With rSCAN, we obtain for the (010) surface of orthorhombic BaCl2 (space group Pnma) (4.7 Å film) (remark: doubtful: it includes the strain energy of another functional's geometry) a surface energy of 0.22 J/m².

Calculations on Ni₃Pd₂PtSi₃ (space group Amm2, orthorhombic) with DFT-PBEsol yield a lattice constant a of 3.482 Å, a lattice constant b of 10.49 Å, a lattice constant c of 6.092 Å, a density of 9.978 g/cm³, a mean distance to the nearest neighbour of 2.345 Å and a shortest distance between two atoms of 2.297 Å.

With RPBE+D3, we obtain for the (11-20) surface of InGaNAs (space group P3m1) (7.4 Å film) an electron affinity of 4.15 eV.

With MACE-MPA-0 (machine-learned potential), we obtain for a neutral Ge interstitial in thortveitite-type In2Ge2O7 (space group C2/m) (33-atom cell, from the pure elements) a defect formation energy of 2.33 eV.

Calculations on the (100) surface of Sr2LaTaAs4 (space group C2/m) (21.4 Å film) with DFT-r2SCAN (remark: doubtful) yield a density of states within about 0.2 eV of the Fermi level of 0.198 states/eV per atom.

Calculations on Zn on the Li site in ReIrLi₂O₆ (space group R-3, rhombohedral) (12.5% Zn doping) with DFT-PBE yield a calculated widest gap near the Fermi level of 0.258 eV and a calculated gap between filled and empty levels of 0.000 eV.

Calculations on a (10-10) slab of ZrN (space group P6₃/mmc, hexagonal) (film thickness 5.5 Å) with PET-OMat-S (machine-learned potential) yield a surface energy of 1.45 J/m².

Calculations on W on the Hf site in HfCaAs₂ (space group R-3m, rhombohedral) (-0.5% equibiaxial strain in (0001) ∥ cubic {111}, replacing 1 in every 7) with DFT-PBE yield a density of states within about 0.4 eV of the Fermi level of 0.291 states/eV per atom.